DFT results

- Ag4ZnP12 (P2_1/c, #14): r²SCAN formation energy per atom -0.08 eV/atom
- wurtzite cobalt monoxide (P6_3mc, #186): r²SCAN formation energy per atom -1.11 eV/atom [experimental value: CoO (cubic, Fm-3m): formation enthalpy = -237.9 kJ/mol (298.15 K)]
- MgTi5O8 (F-43m, #216): r²SCAN formation energy per atom -3.04 eV/atom
- LiCaCuSiS4 (P3_1, #144): r²SCAN formation energy per atom -1.26 eV/atom
- Al2Ti2SnSi2O13 (P312, #149): r²SCAN formation energy per atom -2.96 eV/atom
- Co4Cr2O9 (P-3c1): r²SCAN formation energy per atom -1.68 eV/atom
- GaBi3 (R-3m, #166): r2SCAN+rVV10 formation energy per atom 0.10 eV/atom
- RhSiTe (Pbca): HSEsol formation energy per atom -0.77 eV/atom
- LiZrPtIn (F-43m, #216): HSE06 formation energy per atom -0.92 eV/atom
- MgPtO3 (R-3, #148): HSE06 formation energy per atom -1.44 eV/atom
- Li2PtIn (P4/nmm, #129): r²SCAN formation energy per atom -0.56 eV/atom
- W2MoTc (Fm-3m, #225): r²SCAN formation energy per atom 0.02 eV/atom
- bcc ruthenium metal, nonmagnetic calculation: r2SCAN+rVV10 formation energy per atom 0.67 eV/atom
- MgNb6O16 (P-1, #2): GGA-PBEsol formation energy per atom -2.69 eV/atom
- ZnAlON (I41md): r2SCANh formation energy per atom -1.52 eV/atom
- pentaniobium trisilicide (Nb5Si3) (I4/mcm, #140): r²SCAN formation energy per atom -0.69 eV/atom [experimental value: formation enthalpy = -485.3 kJ/mol (298 K)]